First-principles data

Formula	Symmetry	System	Theory	Remark	Formation energy E_f [eV]
GeO₈Ti₂Zr	No. 35	neutral V_{Ti} center (site 1 of 2), vs. pure elements, 48 atoms/cell	r²SCAN+D3(BJ)-ATM	doubtful: it includes the strain energy of another functional's geometry	16.16